Simulation summary

Calculations on KZn(CO3)F (P-6c2, hexagonal) with DFT (r2SCAN) yield a net moment of 0.00 μB per atom.

With DFT (r2SCAN), we obtain for yttrium technetium silicide (YTc2Si2) (I4/mmm, tetragonal) an energy of formation of -0.66 eV per atom.

With DFT (r2SCAN), we obtain for rubidium platinum telluride (RbPtTe) (P6_3/mmc, hexagonal) a net moment of 0.00 μB per atom.

Calculations on scandium telluride (Sc2Te3) (Immm, orthorhombic) with r²SCAN, of the electrons alone, at long wavelengths yield a birefringence of 0.260 and a refractive index of 3.470.

Calculations on ZnBe2Cl6 (Ccce) with r²SCAN, of the electrons alone, at long wavelengths yield a birefringence of 0.078 and a refractive index of 1.718.

Calculations on BiBrCl2 (Pnma, orthorhombic) with hybrid DFT (HSE06) yield a calculated band gap of 3.93 eV.

Calculations on CsBrF (P4/mmm, tetragonal) with DFT (r2SCAN) yield a least plasma energy over polarisations of 0.12 eV, a share of sunlight that a flat surface absorbs of 65 %, a plasmonic quality −ε1/ε2 at 633 nm of 2.09, a reflectance at 633 nm of 36 % and a transmittance of daylight through a film 10 nm thick of 98 %.

Calculations on lithium mercury phosphide (Li4HgP2) (R-3m, rhombohedral) with DFT (r2SCAN) yield an electronic permittivity of 6.23.

With hybrid DFT (HSE06), we obtain for A-type Pr2O3 (P-3m1) (remark: 4f levels left out) a calculated least direct gap of 5.54 eV.

With DFT (r2SCAN), we obtain for NbZn2Ge (I4/mmm) a volume of 15.6 Å³ per atom.

Calculations on indium tin telluride (In2Sn3Te4) (P-3m1, trigonal) with DFT (r2SCAN) yield a net moment of 0.00 μB per atom.

Calculations on Y4CS3 (I4/mmm, tetragonal) with DFT (r2SCAN) yield a net moment of 0.00 μB per atom.

Calculations on silver mercury gallium telluride (AgHgGaTe3) (Cm, monoclinic) with HSE06+D3 yield a calculated band gap of 0.49 eV.

Calculations on ordered Hf0.5Ti0.5Cl (R3m, rhombohedral) with DFT (r2SCAN) yield a volume of 21.1 Å³ per atom.

With hybrid DFT (HSE06), we obtain for potassium silver oxide (K4Ag2O) (I4/mmm, tetragonal) a calculated least direct gap of 1.71 eV.

With DFT (r2SCAN), we obtain for TaW4SiB2 (I4/mcm) a volume of 12.8 Å³ per atom.

Calculations on barium mercury oxide (BaHgO2) (P6_3/mmc, hexagonal) with hybrid DFT (HSE06) yield a calculated least direct gap of 4.15 eV, a calculated band gap with spin-orbit coupling of 4.00 eV, a density of 6.52 g/cm³ and an energy above competing phases of 26 meV/atom.

Calculations on byströmite (MgSb2O6) with r²SCAN+rVV10 yield a lowest optical vibration at Γ of 114 cm⁻¹ and a highest vibration at Γ, with the longitudinal shift of 807 cm⁻¹.

With DFT (r2SCAN), we obtain for BaPdBi intermetallic (P2_13, cubic) a calculated band gap of 0.00 eV.

Calculations on BiPoI (P-3m1, trigonal) with HSE06 with spin-orbit coupling yield a band gap by HSE06 with spin-orbit coupling of 0.00 eV, an inversion energy by HSE06 (negative if inverted) of -0.25 eV and a topological band gap by HSE06 of 0.00 eV.

Calculations on Na2ZnBr4 (Pmn21) with r²SCAN+rVV10 yield an energy of formation of -1.42 eV per atom.

Measurements on MoO2 (P21/c) find a formation enthalpy of -590 kJ/mol (monoclinic, 298 K). Calculations on monoclinic MoO2 (P2_1/c, monoclinic) with DFT (r2SCAN) yield an energy of formation of -2.07 eV per atom.

With a constant relaxation time in r²SCAN with spin-orbit coupling, we obtain for lithium terbium tin telluride (LiTb3SnTe3) (Pm-3m, cubic) (temperature: 300, doping: 20) a Seebeck coefficient with 10²⁰ electrons per cm³ at 300 K from the bands alone of -58 μV/K and a Seebeck coefficient with 10²⁰ holes per cm³ at 300 K from the bands alone of 26 μV/K.

In experiments on K2PdCl4 (P4/mmm), the refractive index is 1.523 (at 589 nm, along c). Calculations on potassium palladium chloride (K2PdCl4) (P4/mmm, tetragonal) with r²SCAN, of the electrons alone yield a refractive index of 1.631.